First-principles data

We ran r2SCAN on ZrAl₂BaO₆ in #139 and found that its density is 5.94 g/cm³, its energy above competing phases is 241 meV/atom and its cohesive energy is 6.41 eV/atom. We ran optB86b-vdW on BiAgI in #164 and found that its formation energy is -0.04 eV/atom. We ran r2SCAN on Ga₂RuTi₃Ge₃ in #1 and found that its formation energy is -0.54 eV/atom. We ran r2SCAN on ordered Zr₀.₅Ti₀.₅As in #186 and found that its density is 6.35 g/cm³, its energy above competing phases is 9 meV/atom, its cohesive energy is 5.22 eV/atom and its states at Fermi level is 0.41 per eV per atom.